First-principles data

TiV₂Si₆ in C222 by DFT-r2SCAN => elastic constant (C11) 384 GPa, elastic constant (C12) 48.3 GPa, elastic constant (C13) 60.7 GPa, elastic constant (C22) 386 GPa, elastic constant (C23) 65.1 GPa, elastic constant (C33) 464 GPa
Na3PO3S in R3c by DFT-HSE06 => calculated least direct gap 5.47 eV, calculated band gap with spin-orbit coupling 5.44 eV